DFT results

| crystal | case | method | remark | additional specific resistance due to the solute [fΩ m²] | AR [fΩ m²] | mean probability of electron backscattering at the interface [%] | area-normalized Landauer conductance [×10¹⁵ S/m²] |
|---|---|---|---|---|---|---|---|
| Cu-decorated Σ5(001) twist GB in fcc-Rh | substitutional at Rh site, 2.77 solute atoms/nm² | r2SCAN + Landauer transport | this method missed its lab check on pure metals' clean boundaries; may not be converged | 0.053 | 0.451 | 51.8 | 1.148 |